hydroxylated α-cristobalite SiO2(101) (single silanols, 4.9 OH/nm²), band of the bend of OH bonded to Si (mixed with the antisymmetric Si-O stretch of O bonded to two Si; the higher in wavenumber of 2 such; one mode per cell) at the reacting site after the step O-SiMe3* + SiH(NMe2)3 → O-SiH(NMe2)2* + SiMe3(NMe2) (earlier: SiMe3(NMe2) binds at O-H and loses NMe2 as HNMe2), lateral cell size 1.6 nm² by rev-vdW-DF2 (remark: such values missed their lab check in r2SCAN+rVV10; the product may have lower forms) -> ω_harm 1056 cm⁻¹